Calculations on Ag3Sn (No. 44) with LAK (remark: doubtful: it includes the strain energy of another functional's geometry) yield a formation energy of 0.2 eV/atom. When Ag3Sn (Pmmn) is measured, the formation enthalpy is -16.8 kJ/mol (298 K). Calculations on SrAuSnPb (C2/m) (2 + 2 superlattice) with DFT (PBEsol) yield a formation energy of -0.5 eV/atom. With PET-OMat-S+D3(BJ) (machine-learned potential), we obtain for ZnCd5SeSTe4 (P3m1) (1 + 1 superlattice) a formation energy of -0.4 eV/atom. With DFT (PBEsol), we obtain for ZrTaSiGe3 (No. 25) (periodic 2/2 multilayer) a formation energy of -0.4 eV/atom. Calculations on Na2TiAlTe4 (P-3m1) (2 + 2 superlattice) with DFT (PBEsol) yield a formation energy of -0.7 eV/atom. Calculations on Hf3Zr3Pt4Ni2 (No. 2) (periodic 2/2 multilayer) with DFT-LDA (remark: doubtful: it includes the strain energy of another functional's geometry) yield a formation energy of -0.9 eV/atom. Calculations on Hf4Mo (C2/m) with DFT (PBEsol) yield a formation energy of 0.0 eV/atom. With DFT (PBEsol), we obtain for TiWMoCo (No. 44) a formation energy of 0.0 eV/atom. With r2SCAN meta-GGA, we obtain for VCrB2 (No. 38) (periodic 3/3 multilayer) a formation energy of -0.6 eV/atom. Calculations on Sc2AgCu (No. 63) with r2SCAN meta-GGA yield a formation energy of -0.3 eV/atom. With AM05, we obtain for BaAlSnH (No. 156) (remark: doubtful: it includes the strain energy of another functional's geometry) a formation energy of -0.6 eV/atom. Calculations on AgCu2I4 (No. 111) with WC (remark: doubtful: it includes the strain energy of another functional's geometry) yield a formation energy of -0.3 eV/atom. Calculations on TaWRh4Ni2 (No. 38) (periodic 1/1 multilayer) with DFT (PBEsol) yield a formation energy of -0.4 eV/atom. With HSE06 hybrid DFT, we obtain for SrPb2 (No. 164) a formation energy of -0.4 eV/atom. Calculations on CsZnP (No. 194) with DFT (PBEsol) yield a formation energy of -0.4 eV/atom. Calculations on LaPdAlGa (C2/m) (2 + 2 superlattice) with PET-MAD-S 1.6 (machine-learned potential) yield a formation energy of -0.8 eV/atom.